{"compound": "argutite (GeO2)", "method": "B3LYP", "calculated minimum direct energy gap [eV]": 3.65, "experiment": "band gap = 4.68 eV (rutile)"}